{"compound": "Ga7P4As3", "space_group": "Cm", "system": "Hg substituting for Ga (site 7 of 7), 1 in 14", "method": "HSE06", "substitution energy E_sub [eV]": 2.15}
{"compound": "Ca-Mg-Y-Zn compound CaMgYZn", "space_group": "F-43m", "system": "Cu(Zn) center, site fraction 1/8", "method": "AM05", "remark": "doubtful: it includes the strain energy of another functional's geometry", "substitution energy E_sub [eV]": 0.62}
{"compound": "indium aluminum antimonide (In6AlSb7)", "space_group": "I-4m2", "system": "Ga(In) center (site 1 of 3), site fraction 1/12", "method": "PBEsol", "remark": "doubtful: it relaxed to a cell whose proportions differ from the given one's by over 8%", "substitution energy E_sub [eV]": -0.04}
{"compound": "platinum copper sulfide (Pt2CuS4)", "space_group": "P-1", "system": "Te(S) center (next to 2 Cu and 2 Pt), site fraction 1/24", "method": "r2SCAN", "substitution energy E_sub [eV]": 0.59}
{"compound": "In4Al3As2Sb5", "space_group": "Cm", "system": "Mg(In) center (site 3 of 4), site fraction 1/12", "method": "rMS-RPBEl", "remark": "doubtful: it includes the strain energy of another functional's geometry", "substitution energy E_sub [eV]": 0.11}
{"compound": "indium aluminum arsenide (In5Al3As8)", "space_group": "Cm", "system": "Zn(Al) center (site 2 of 3), site fraction 1/6", "method": "PBEsol", "substitution energy E_sub [eV]": 0.99}
{"compound": "SnGe5S3Te3", "space_group": "P1", "system": "Al(Ge) center (site 3 of 5), site fraction 1/10", "method": "SOGGA", "remark": "doubtful: it includes the strain energy of another functional's geometry", "substitution energy E_sub [eV]": -0.38}
{"compound": "V2SiO5", "space_group": "I41/amd", "system": "Cd(V) center, site fraction 1/8", "method": "PBEsol", "substitution energy E_sub [eV]": 2.40}